Calculations on Mn4PtAl2B4O12(301) (I-42m) with r2SCAN+U (remark: may be polar) yield a surface energy of 1.14 J/m2.
Calculations on the (015) surface of Mn3B4 (Immm) with DFT (r2SCAN) yield a surface energy of 2.49 J/m2.
With r2SCAN+rVV10, we obtain for MgAl2Se4 spinel(310) a surface energy of 0.64 J/m2.
Calculations on Cs3Ag3Bi2(041) (Cmce) with DFT (r2SCAN) (remark: perhaps lowered by a distortion) yield a surface energy of 0.27 J/m2.
With r2SCAN+rVV10, we obtain for the (010) surface of BaTi2Te4 (P2/m) a surface energy of 0.45 J/m2.
Calculations on the (11-22) surface of Ti3Mn3Ge2Si (P-62m) with DFT (r2SCAN) yield a surface energy of 2.08 J/m2.
With DFT (r2SCAN), we obtain for Cs2IF(100) (P4/nmm) a surface energy of 0.16 J/m2.
With DFT (r2SCAN), we obtain for Cr2(CN2)3(01-12) (R-3c) a surface energy of 0.72 J/m2.
Calculations on La2Pd3Pb5(041) (Cmc2_1) with DFT (r2SCAN) yield a surface energy of 0.75 J/m2.
Calculations on the (100) surface of AuI (P42/ncm) with DFT (r2SCAN) yield a surface energy of 0.13 J/m2.
With DFT (r2SCAN), we obtain for Li2Mg4BeSe6(100) (I-4) a surface energy of 0.38 J/m2.
Calculations on the (100) surface of Zr4TaWTc4C5 (Pmmn) with DFT (r2SCAN) yield a surface energy of 1.99 J/m2.
Calculations on AlSi5B23(-111) (P1) with r2SCAN+rVV10 (remark: may be polar) yield a surface energy of 2.52 J/m2.
With DFT (r2SCAN), we obtain for B2O3(010) (Pbcn) a surface energy of 0.63 J/m2. Experiment gives B2O3 (phase not stated) a mean surface energy of 0.096 J/m² (solid).
With DFT (r2SCAN), we obtain for W3MnCo4B4(102) (Pm) a surface energy of 3.41 J/m2.
Calculations on CaAuSb(10-13) (P6_3/mmc) with r2SCAN+rVV10 yield a surface energy of 0.80 J/m2.